Calculated properties

When an interfacial Ge dangling bond (Si₂Ge back-bonds) at SiO2 on unstrained Si0.5Ge0.5(001) (0.5 Å into the Si0.5Ge0.5 from interface 2, total charge 0, reaction: Ge-H + H2O → Ge-OH + H2) is calculated with HSE06 (remark: one path at one site in one model; not checked against measurements), the E_a,fwd is 2.24 eV.